Calculated properties

Q: What does DFT-r2SCAN give for Ti4CoBi2 [I4/mcm]?
A: The shortest Co–Co distance is 2.43 Å, the shortest Ti–Co distance is 2.52 Å and the shortest Ti–Bi distance is 2.93 Å.

Task: estimate the DFT-r2SCAN result for Hf2ON2 [Cc].
Answer: shortest Hf–N distance 2.02 Å and shortest Hf–O distance 2.06 Å

Q: What does DFT-r2SCAN give for Li2Tm3Ge3 [Cmcm]?
A: The shortest Li–Ge distance is 2.52 Å and the shortest Tm–Ge distance is 2.88 Å.

Q: What does r2SCAN+rVV10 give for Ba6AsTe2Br3 [C2/m]?
A: The shortest Ba–As distance is 3.22 Å, the shortest Ba–Br distance is 3.36 Å and the shortest Ba–Te distance is 3.40 Å.

Task: estimate the DFT-r2SCAN result for InRhTeO6 [P-31c].
Answer: shortest Te–O distance 1.94 Å, shortest Rh–O distance 2.02 Å and shortest In–O distance 2.19 Å

Task: estimate the DFT-r2SCAN result for Li5PtO4 [P-1].
Answer: shortest Li–O distance 1.92 Å and shortest Pt–O distance 1.98 Å

Task: estimate the DFT-r2SCAN result for BaIrO3 [P63/mmc].
Answer: shortest Ir–O distance 2.03 Å and shortest Ba–O distance 2.88 Å

Q: What does DFT-r2SCAN give for ScNbCo2 [P4/mmm]?
A: The shortest Nb–Co distance is 2.63 Å and the shortest Sc–Co distance is 2.77 Å.

Q: What does r2SCAN+U give for NiTiMoO6 [P4_2nm]?
A: The shortest Mo–O distance is 1.90 Å, the shortest Ti–O distance is 1.93 Å and the shortest Ni–O distance is 2.04 Å.

Task: estimate the r2SCAN+rVV10 result for Rb3SrCd2Cl9 [P-3m1].
Answer: shortest Cd–Cl distance 2.57 Å, shortest Sr–Cl distance 2.79 Å and shortest Rb–Cl distance 3.56 Å

Q: What does DFT-r2SCAN give for SrIrGaAl3 [Pmma]?
A: The shortest Ir–Al distance is 2.37 Å, the shortest Ir–Ga distance is 2.74 Å and the shortest Sr–Ir distance is 3.12 Å.

Q: What does DFT-r2SCAN give for BaAgGa2Sn [Imm2]?
A: The shortest Ag–Ga distance is 2.63 Å, the shortest Ga–Sn distance is 2.79 Å and the shortest Ba–Ga distance is 3.53 Å.

Q: What does r2SCAN+rVV10 give for BSeF [C2/m]?
A: The shortest B–F distance is 1.34 Å and the shortest B–Se distance is 2.10 Å.

Task: estimate the r2SCAN+rVV10 result for C8H7BrO4 [P2_1/c].
Answer: shortest C–H distance 1.08 Å, shortest C–O distance 1.20 Å, shortest C–C distance 1.35 Å and shortest C–Br distance 1.85 Å

Q: What does DFT-r2SCAN give for LaPdPt3B [P6/mmm]?
A: The shortest Pt–B distance is 2.20 Å, the shortest Pd–Pt distance is 2.80 Å, the shortest La–Pt distance is 3.14 Å and the shortest La–Pd distance is 3.17 Å.

Task: estimate the DFT-r2SCAN result for Sr2CuPoO6 [I4/m].
Answer: shortest Cu–O distance 1.96 Å, shortest Po–O distance 2.04 Å and shortest Sr–O distance 2.63 Å

Task: estimate the DFT-r2SCAN result for NaCuZrSeS2 [Cmcm].
Answer: shortest Cu–S distance 2.26 Å, shortest Cu–Se distance 2.43 Å, shortest Zr–S distance 2.58 Å and shortest Na–S distance 3.00 Å

Task: estimate the r2SCAN+rVV10 result for C9H11IO3 [P-1].
Answer: shortest H–O distance 0.98 Å, shortest C–H distance 1.09 Å, shortest C–O distance 1.21 Å and shortest C–I distance 2.16 Å

Task: estimate the DFT-r2SCAN result for Sc5Ir2Sn4 [Pbam].
Answer: shortest Sc–Ir distance 2.67 Å, shortest Ir–Sn distance 2.82 Å and shortest Sc–Sn distance 3.04 Å

Task: estimate the DFT-r2SCAN result for Cu2Zn3 [Fdd2].
Answer: shortest Cu–Zn distance 2.50 Å

Q: What does r2SCAN+rVV10 give for Na2Sb5O3(SCN)2F9 [P-1]?
A: The shortest C–N distance is 1.18 Å, the shortest C–S distance is 1.61 Å, the shortest Sb–F distance is 1.96 Å, the shortest Sb–O distance is 1.98 Å and the shortest Na–F distance is 2.22 Å.

Q: What does r2SCAN+rVV10 give for RhAuSb6 [C2/m]?
A: The shortest Rh–Sb distance is 2.62 Å and the shortest Au–Sb distance is 2.74 Å.

Task: estimate the DFT-r2SCAN result for Zr2RhZn16 [R3m].
Answer: shortest Zn–Zn distance 2.47 Å, shortest Rh–Zn distance 2.62 Å, shortest Zr–Rh distance 2.89 Å and shortest Zr–Zn distance 2.98 Å

Q: What does DFT-r2SCAN give for ScNiPtZn [I-4m2]?
A: The shortest Ni–Zn distance is 2.70 Å, the shortest Sc–Ni distance is 2.70 Å and the shortest Sc–Pt distance is 2.70 Å.